* barium trimolybdate in P2₁/c, monoclinic: HSE06 calculated least direct gap 3.81 eV
* Cu2CdSiSe2S2 in Pmn21: HSE06 calculated least direct gap 1.88 eV, calculated band gap with spin-orbit coupling 1.86 eV
* Be2Si2C3 in P-4m2: HSE06 calculated least direct gap 1.10 eV
* RbAgHfTe₂S in P2₁/m, monoclinic: r2SCAN calculated least direct gap 0.42 eV
* Zr₃GeO₈ in I4̄2m, tetragonal: HSE06 calculated least direct gap 5.92 eV, calculated band gap with spin-orbit coupling 5.72 eV
* Sr5LaV2O7N3 in P21: HSE06 calculated least direct gap 3.33 eV
* Ba₁₁Sb₄Te₅ in Cc, monoclinic: HSE06 calculated least direct gap 1.43 eV, calculated band gap with spin-orbit coupling 1.34 eV
* LiScHf₃Te₄Se₄ in P3m1, trigonal: HSE06 calculated least direct gap 0.79 eV